[transition-state theory on r2SCAN+rVV10] In₂O₃ in the amorphous state, reaction In-O + NH3 → In-NH2 + H-O of one molecule with one In-O bond, site: one bond selected for low TS energy, length: 2.21 Å, attacked In neighbours: 5 O, leaving O neighbours: 4 In, angles to the bond at O: 86°, 94°, 146° (remark: not checked against measurements; a learned potential made the glass; other bonds change too; the search is unsure in glasses with a metal; counted from a lower form of the glass; no tunnelling or back reaction): log10 of the rate in s⁻¹, normalized per bond, at the equilibrium gas loading for 1 bar and 400 °C = -1.6, log10 of the rate in s⁻¹, normalized per bond, at the equilibrium gas loading for 1 bar and 900 °C = 1.1
[transition-state theory on r2SCAN+rVV10] a-Si:H with C_H = 10 at.% (simulation cell: H₁₂Si₁₀₈), reaction Si-H + NH3 → Si-NH2 + H2 of one molecule with one Si-H bond, d(Si–H) = 1.5 Å, site selected for a low-lying TS, Si attacked (Si–H 1.50 Å, Si–Si 2.35, 2.36, 2.38 Å), H leaving (bonded to 1 Si) (remark: not checked against measurements; a learned potential made the glass; other bonds change too; some cells of the glass have a lower form; may be several orders of magnitude too high; the highest of 2 saddles; rough, as the saddle's unstable mode wasn't resolved; no tunnelling or back reaction): log10 of the rate in s⁻¹, normalized per bond, at the equilibrium gas loading for 1 bar and 25 °C = -20.6
[transition-state theory on r2SCAN+rVV10] As₂Se₃ in the amorphous state, reaction As-Se + NH3 → As-NH2 + H-Se of one molecule with one As-Se bond, site selected as typical, As–Se distance 2.41 Å, first shell of 3 Se for the attacked As and 2 As for the leaving Se, As–Se–As = 94° (remark: not checked against measurements; a learned potential made the glass; other bonds change too; a higher saddle may lie on the way; no tunnelling or back reaction): log10 of the rate in s⁻¹, normalized per bond, at the equilibrium gas loading for 1 bar and 400 °C = -4.8, log10 of the rate in s⁻¹, normalized per bond, at the equilibrium gas loading for 1 bar and 900 °C = -0.2
[transition-state theory on r2SCAN+rVV10] MgSiO₃ in the amorphous state, reaction Si-O + H2 → Si-H + H-O of one molecule with one Si-O bond, one typical bond, r(Si–O) = 1.63 Å, CN(attacked Si) = 4 O, CN(leaving O) = 1 Si + 2 Mg, θ at O = 117°, 125° relative to the bond (remark: not checked against measurements; a learned potential made the glass; other bonds change too; the search is unsure in glasses with a metal; the highest of 3 saddles; rough, as the saddle's unstable mode wasn't resolved; a higher saddle may lie on the way; no tunnelling or back reaction): log10 of the rate in s⁻¹, normalized per bond, at the equilibrium gas loading for 1 bar and 400 °C = -12.9, log10 of the rate in s⁻¹, normalized per bond, at the equilibrium gas loading for 1 bar and 900 °C = -4.6